Simulation summary

ordered InTa0.5Nb0.5P2Br2, nanosheet by PBEsol (remark: doubtful: it includes the strain energy of another functional's geometry) -> alloy formation energy referenced to the corresponding InNbP2Br2 and InTaP2Br2 sheets -0.649 meV per atom